Calculations on a Cl atom (bonded to Mo, and to Hf of the surface) of intact adsorbed MoO2Cl2 on (001) facet of monoclinic-phase HfO2, fluorinated to 7.6 bridging F per nm² (surface coverage 0.95 nm⁻²) with r2SCAN+rVV10 (remark: one of several forms of this termination; the surface is metastable, as it has a lower form; partly dissociated, with a bond stretched by over 18%) yield an interatomic distance between bonded Cl and Mo atoms of 2.65 Å, a distance from adsorbate Cl to the bonded surface Hf atom of 2.58 Å and a perpendicular height above the outermost heavy atom of the adsorbate-free substrate of 1.5 Å.